Simulation summary

Within r2SCAN, intermetallic YPt3Zn2 [P6_3/mmc, #194] (remark: metallic, and in good metals electrons carry most of the heat) is found to have a B/G of 3.29, a longitudinal speed of sound of 3.98 km/s, a transverse elastic wave velocity vt of 1.85 km/s, a mean sound velocity vm of 2.08 km/s, a Debye characteristic temperature of 242 K and a minimum lattice contribution to the thermal conductivity of 0.65 W/(m K).